First-principles data

At the rev-vdW-DF2 level, an ordered monolayer of the phosphonic acid C12H27O3P (R-PO(OH)2 → RPO3H* + H*, R = dodecyl, H* on a surface anion) on clean monoclinic HfO$_2$($\bar{1}$11) (4.58 molecules per square nanometre, with 2 in the computational cell) (remark: not checked against measurements; a proton has passed between the heads, so the equation gives their average form) shows an energy of reaction per attached molecule starting from the unfunctionalised substrate and the gas (negative if downhill) of -3.51 eV and a grafting energy per unit area from the vapour onto the ungrafted surface (negative = favourable) of -16.1 eV/nm².

At the optB88-vdW on rev-vdW-DF2 geometries level, an ordered monolayer of the phosphonic acid C2H7O3P (R-PO(OH)2 → RPO3H* + H*, R = ethyl, H* on a surface anion) on bare α-Al2O3(0001) (5.11 molecules per nm², 1 per cell) (remark: not checked against measurements; protons moved, so the layer isn't quite the equation's product; includes a rearrangement of the surface) shows an energy of reaction per attached molecule starting from the unfunctionalised substrate and the gas (negative if downhill) of -3.76 eV.

According to optB88-vdW on rev-vdW-DF2 geometries, an ordered monolayer of the amine C6H7N (R-NH2 → RNH2*, R = phenyl) on clean monoclinic WO$_3$(001) (1.84 molecules per square nanometre, with 1 in the computational cell) (remark: not checked against measurements) has an energy of reaction per attached molecule starting from the unfunctionalised substrate and the gas (negative if downhill) of -1.71 eV.

At the rev-vdW-DF2 level, an ordered monolayer of the thiol C12H26S (R-SH → RS* + ½ H2, R = dodecyl) on bare Ru(0001) (4.54 molecules per nm², 2 per cell) (remark: not checked against measurements) shows an energy of reaction per attached molecule starting from the unfunctionalised substrate and the gas (negative if downhill) of -3.13 eV, a grafting energy per unit area from the vapour onto the ungrafted surface (negative = favourable) of -14.2 eV/nm² and a substrate workfunction (WF) before SAM deposition of 5.34 eV.

At the rev-vdW-DF2 level, an ordered monolayer of the phosphonic acid C2H7O3P (R-PO(OH)2 → RPO3H* + ½ H2, R = ethyl) on bare Cu(100) (3.94 molecules per nm², 1 per cell) (remark: not checked against measurements) shows an energy of reaction per attached molecule starting from the unfunctionalised substrate and the gas (negative if downhill) of -1.74 eV, a grafting energy per unit area from the vapour onto the ungrafted surface (negative = favourable) of -6.9 eV/nm² and a substrate workfunction (WF) before SAM deposition of 4.81 eV.

At the r2SCAN+rVV10 on rev-vdW-DF2 geometries level, an ordered monolayer of the alkyne C8H6 (R-C≡CH → RCC* + ½ H2, R = phenyl) on clean W(110) (4.72 molecules per square nanometre, with 2 in the computational cell) (remark: not checked against measurements) shows an energy of reaction per attached molecule starting from the unfunctionalised substrate and the gas (negative if downhill) of -4.30 eV and a substrate workfunction (WF) before SAM deposition of 5.02 eV.

According to optB88-vdW on rev-vdW-DF2 geometries, an ordered monolayer of the thiol C11H24OS (R-SH → RS* + ½ H2, R = 11-hydroxyundecyl) on bare Co(0001) (3.81 molecules per nm², 1 per cell) (remark: not checked against measurements) has an energy of reaction per attached molecule starting from the unfunctionalised substrate and the gas (negative if downhill) of -2.91 eV.

According to r2SCAN+rVV10 on rev-vdW-DF2 geometries, an ordered monolayer of the silanetriol C6H8O3Si (O-H* + R-Si(OH)3 → O-Si(OH)2R* + H2O, R = phenyl) on α-cristobalite SiO2(101) with 4.9 single silanols per nm² (2.45 molecules per nm², 1 per cell) (remark: not checked against measurements; the silanes aren't cross-linked) has an energy of reaction per attached molecule starting from the unfunctionalised substrate and the gas (negative if downhill) of -1.14 eV.

At the rev-vdW-DF2 level, an ordered monolayer of the thiol C6H6S (R-SH → RS* + ½ H2, R = phenyl) on clean Mo(110) (4.09 molecules per square nanometre, with 2 in the computational cell) (remark: not checked against measurements) shows an energy of reaction per attached molecule starting from the unfunctionalised substrate and the gas (negative if downhill) of -2.75 eV, a grafting energy per unit area from the vapour onto the ungrafted surface (negative = favourable) of -11.3 eV/nm² and a substrate workfunction (WF) before SAM deposition of 4.85 eV.

At the optB88-vdW on rev-vdW-DF2 geometries level, an ordered monolayer of the carboxylic acid C7H6O2 (R-COOH → RCOO* + ½ H2, R = phenyl) on bare TiN(100) (3.2 molecules per nm², 2 per cell) (remark: not checked against measurements) shows an energy of reaction per attached molecule starting from the unfunctionalised substrate and the gas (negative if downhill) of -2.77 eV.

According to rev-vdW-DF2, an ordered monolayer of the alkene C14H28 (Si-H* + R-CH=CH2 → Si-CH2CH2R*, R = dodecyl) on Si(111) with every atop Si site capped by one H atom (3.13 molecules per square nanometre, with 2 in the computational cell) (remark: not checked against measurements) has an energy of reaction per attached molecule starting from the unfunctionalised substrate and the gas (negative if downhill) of -2.28 eV and a grafting energy per unit area from the vapour onto the ungrafted surface (negative = favourable) of -7.1 eV/nm².

According to r2SCAN+rVV10 on rev-vdW-DF2 geometries, an ordered monolayer of the alkyne C20H38 (R-C≡CH → RCC* + ½ H2, R = octadecyl) on clean Au(111) (3.92 molecules per square nanometre, with 2 in the computational cell) (remark: not checked against measurements; without the herringbone reconstruction) has an energy of reaction per attached molecule starting from the unfunctionalised substrate and the gas (negative if downhill) of -1.39 eV and a substrate workfunction (WF) before SAM deposition of 5.30 eV.

According to rev-vdW-DF2, an ordered monolayer of the thiol C12H26S (R-SH → RS* + H*, R = dodecyl, H* on a surface anion) on bare rutile TiO2(110) (2.61 molecules per nm², 1 per cell) (remark: not checked against measurements; sensitive to the slab's thickness) has an energy of reaction per attached molecule starting from the unfunctionalised substrate and the gas (negative if downhill) of -1.78 eV and a grafting energy per unit area from the vapour onto the ungrafted surface (negative = favourable) of -4.7 eV/nm².